Simulation summary

We ran HSE06 on the Y2ZrAs3 (110) surface (I4/mmm, no. 139) (thickness t = 11.2 Å) and found that its vacuum work function is 3.47 eV. We ran optB88-vdW on the (110) surface of FeRhAl2 (P4/mmm) (8.2 Å film) and found that its vacuum work function is 4.51 eV. When the (100) surface of Ti2Co (I4/mcm) (11.6 Å film) is calculated with SCAN+rVV10, the vacuum work function is 3.10 eV. When the Hf2RuAu6 (001) surface (C2/m, no. 12) (thickness t = 6.2 Å) is calculated with PBEsol, the vacuum work function is 4.72 eV.